DFT results

| Formula | Case | Method | Remark | E_mix (reference: SnO and SnS sheets of the same type) [meV atom⁻¹] |
|---|---|---|---|---|
| Sn2SO | sheet | HSE06 | doubtful: it includes the strain energy of another functional's geometry | 110.8 |
| Sn4SO3 | isolated sheet | PBE | doubtful: it includes the strain energy of another functional's geometry | 86.37 |